Sc2Ni2Ge in Immm, +3% biaxial strain in the (010) plane by PET-OMAD-S (machine-learned potential) => cell volume per atom 16.0 A^3/atom